Compound & Symmetry & Theory & Shear modulus G [GPa] & E [GPa] & Poisson's ratio (μ) & Density [g/cm3] & Bulk modulus of elasticity [GPa] & Ranganathan–Ostoja-Starzewski anisotropy index \\
\hline
ScNi$_2$Ge & No. 194 & r2SCAN meta-GGA & 73.3 & 188 & 0.28 & 6.91 & 142 & 0.13 \\